Simulation summary

According to r2SCAN, intermetallic Y5Cu2Al in I4/mcm, no. 140 has a DOS at E_F of 1.16 per eV per atom.
According to HSE06, SrEu2NpO6 in C2/m has a calculated E_g^dir of 0.15 eV.
According to r2SCAN, K3LiCu2F9 in P-3m1 has an average Bader volume of K of 16.8 Å^3, an average Bader volume of Li of 3.0 Å^3, an average Bader volume of Cu of 7.6 Å^3 and an average Bader volume of F of 13.1 Å^3.
At the HSE06 level, Gd2MgCoO6 (gadolinium magnesium cobalt oxide) in R-3, no. 148 shows a calculated E_g^dir of 2.75 eV.
At the r2SCAN+U+rVV10 level, Fe2SbBr8 in C2/m shows an electron density-of-states effective mass of 4.8 m₀, a conduction-band effective DOS at 300 K of 2.6e+20 per cm³, a separation between the lowest conduction band and the next one of the same spin of 1.74 eV, a hole effective mass of 1.4 m₀, a m*_DOS,h of 2.0 m₀ and a N_V (300 K) of 7.3e+19 per cm³.
According to r2SCAN+rVV10, α-magnesium bismuthide has a single-crystal elastic constant C11 of 72.2 GPa, a single-crystal elastic constant C12 of 36.2 GPa, a single-crystal elastic constant C13 of 21.0 GPa, a single-crystal elastic constant C33 of 80.0 GPa, a single-crystal elastic constant C44 of 16.0 GPa and a single-crystal elastic constant C14 of -5.3 GPa.
At the r2SCAN level, BaZn2(AsO4)2 in P21/c, no. 14 shows a slope of E_g versus pressure of 39.2 meV/GPa, a calculated band gap volume deformation potential of -2.02 eV, a calculated change in the smallest direct energy gap per unit volumetric strain of -2.02 eV and a bulk modulus of 51.6 GPa.
According to HSE06, Rb2Na3CuAs2 (rubidium sodium copper arsenide) in P63/mmc, no. 194 has a calculated band-gap energy of 0.8 eV.